Simulation summary

MoTe4W (space group No. 6)
functional: DFT (LDA)
volume: 25 Å³/atom

Ag2Cu7Sn2In (space group P3m1)
functional: WC
volume: 15 Å³/atom